Simulation summary

bare Ir(111) surface, surface Ir atom (bonded to 9 Ir, and to 2 N of the adsorbate; 0.3 Å above the adsorbate-free surface's top heavy atom) beside the adsorbed product of the step N2H4 → NH2* + NH2* (N2H4 dissociates at its N-N bond), surface concentration Γ = 0.98 nm⁻²
functional: r²SCAN ΔSCF on r²SCAN+rVV10 geometries
remark: the product may have lower forms
iridium 4f7/2 electron binding energy below the Fermi level after calibration against a single experimental peak: 60.96 eV
binding energy offset of the iridium 4f7/2 photoemission peak from the substrate's own peak: 0.15 eV
initial-state contribution to the Ir 4f7/2 core-level shift relative to the substrate peak: 0.04 eV
final-state component of the Ir 4f7/2 CLS (referenced to the substrate line): 0.11 eV